HSE06 gives intermetallic Co2NiAl3 (space group No. 12) ((001) plane strained biaxially by -4.5%) a volume of 11.2 Å³ per atom.
r2SCAN gives Cu2SiO4 (space group No. 122) (remark: doubtful) a formation energy of -1.55 eV per atom.